Computed values

Cd on pristine free-standing 1L h-BN (single atom) | r2SCAN+rVV10 (remark: not checked against measurements) | activation energy for penetration of the sheet from the site where it lands: 10.56 eV
single nickel adatom on suspended monolayer MoSe2 (1H polytype) without defects | HSE06+rVV10 on r2SCAN+rVV10 geometries (remark: not checked against measurements) | activation energy for penetration of the sheet from the site where it lands: 1.38 eV
single K atom on suspended h-BN monolayer with a tetravacancy centred on one N whose 6 edge atoms are each terminated by one H | r2SCAN+rVV10 (remark: not checked against measurements) | activation energy for penetration of the sheet from the site where it lands: 1.62 eV
one Ir atom on free-standing monolayer 1H-WSe2 with a vacancy of one W and all its six Se neighbours | r2SCAN+rVV10 (remark: not checked against measurements; the empty opening is metastable; the atom falls into the opening, which then holds it; leaving the opening costs more) | activation energy for penetration of the sheet from the site where it lands: 0.00 eV
Ir adatom on free-standing single-layer 1H-MoS2 under 6% biaxial tensile strain, with one S vacancy in the top face and one in the bottom face as close as possible | r2SCAN+rVV10 (remark: not checked against measurements; assumes that the spin changes freely) | activation energy for penetration of the sheet from the site where it lands: 0.35 eV
one strontium atom on a suspended hexagonal BN single layer with one nitrogen monovacancy | HSE06+rVV10 on r2SCAN+rVV10 geometries (remark: not checked against measurements) | permeation barrier through the sheet from the upper side, relative to the adsorption site where the atom lands: 6.28 eV | energy barrier for penetration through the sheet from below, measured from the landing site: 6.28 eV
one Re atom on unsupported monolayer h-BN with a hole formed by removing one N and its three neighbours, its 6 rim atoms replaced with O | r2SCAN+rVV10 (remark: not checked against measurements) | activation energy for penetration of the sheet from the site where it lands: 1.39 eV
isolated Mo atom on substrate-free 1H-WS2 single layer with a same-side S vacancy pair on nearest-neighbour sites of the upper face | r2SCAN+rVV10 (remark: not checked against measurements; assumes that the spin changes freely) | permeation barrier through the sheet from the upper side, relative to the adsorption site where the atom lands: 4.28 eV | energy barrier for penetration through the sheet from below, measured from the landing site: 1.69 eV
one Ti atom on free-standing monolayer 1T-PtS2 with two S vacancies, one in each face and as close as they can be | rev-vdW-DF2 on r2SCAN+rVV10 geometries (remark: not checked against measurements; may not be converged; the empty opening is metastable; a trap on the path costs more to leave) | activation energy for penetration of the sheet from the site where it lands: 0.30 eV
one Pt atom on free-standing graphene with a Stone-Wales defect | rev-vdW-DF2 on r2SCAN+rVV10 geometries (remark: not checked against measurements; assumes that the spin changes freely) | activation energy for penetration of the sheet from the site where it lands: 4.11 eV
single Y atom on freestanding pristine monolayer InSe | RPBE on r2SCAN+rVV10 geometries (remark: not checked against measurements; a trap on the path costs more to leave) | activation energy for penetration of the sheet from the site where it lands: 1.82 eV
single Hf atom on suspended h-BN monolayer with a tetravacancy centred on one N whose 6 edge atoms are each terminated by one H | rev-vdW-DF2 on r2SCAN+rVV10 geometries (remark: not checked against measurements; a trap on the path costs more to leave) | activation energy for penetration of the sheet from the site where it lands: 1.11 eV
isolated Rh atom on unsupported graphene with a 21.8° tilt GB made up of five- and seven-membered rings | RPBE on r2SCAN+rVV10 geometries (remark: not checked against measurements) | activation energy for penetration of the sheet from the site where it lands: 4.89 eV
single Mn adatom on a free-standing pristine hexagonal SiO2 bilayer | RPBE on r2SCAN+rVV10 geometries (remark: not checked against measurements) | activation energy for penetration of the sheet from the site where it lands: 1.61 eV
one Li atom on a substrate-free 1H-MoS2 single layer with an isolated S vacancy in the upper atomic plane of S | rev-vdW-DF2 on r2SCAN+rVV10 geometries (remark: not checked against measurements; assumes that the spin changes freely) | permeation barrier through the sheet from the upper side, relative to the adsorption site where the atom lands: 5.05 eV | energy barrier for penetration through the sheet from below, measured from the landing site: 4.95 eV
isolated In atom on substrate-free 1H-MoS2 single layer with a same-side S vacancy pair on nearest-neighbour sites of the upper face | rev-vdW-DF2 on r2SCAN+rVV10 geometries (remark: not checked against measurements) | permeation barrier through the sheet from the upper side, relative to the adsorption site where the atom lands: 4.95 eV | energy barrier for penetration through the sheet from below, measured from the landing site: 4.63 eV